Q: What does LDA on r²SCAN+rVV10 geometries give for a free-standing (001) slab of monoclinic (P21/c) ZrO2 with 6 cation layers (2×1 lateral cell (54 Å²), no adsorbates, 1 substitutional Ti at Zr sites, dopants in cation layer 1 from the surface) (remark: the same calculation in r2SCAN+rVV10 missed its lab check)?
A: The ΔE_seg(Ti) referenced to the slab centre (favourable if < 0) is -0.898 eV per Ti.

Q: What does r²SCAN give for an O atom (bonded to 2 In and 1 Ga; 3.19 Å from the defect) at an O vacancy (charge +2; the missing O was bonded to 2 In, 1 Ga and 1 Zn; nearest metals Zn at 2.2 Å, In at 2.3 Å, In at 2.3 Å, Ga at 2.9 Å and Ga at 3.2 Å) in amorphous In-Ga-Zn oxide (In:Ga:Zn = 1:3:2) (remark: such values missed their lab check; a learned potential made the glass)?
A: The ¹⁷O quadrupolar coupling constant C_Q is 4.30 MHz and the asymmetry η_Q of the quadrupole coupling tensor is 0.29.

Q: What does r²SCAN+rVV10 give for w-Al0.75Sc0.25N with 6.25% Hf and 2.08% compensating vacancies on the cation sublattice ((0001) thin film under +1% biaxial strain, one quasirandom Al32Sc12Hf3N48 supercell)?
A: The Bader charge of Al (average) is 2.50 e.

Q: What does r²SCAN with semicore states give for an O atom (bonded to 2 In and 2 Zn at 1.92 to 2.22 Å) in amorphous In-Zn oxide (In:Zn = 1:2) (defect-free, quenched sample 3) (remark: such values missed their lab check; a learned potential made the glass)?
A: The ¹⁷O quadrupolar coupling constant C_Q is -1.49 MHz.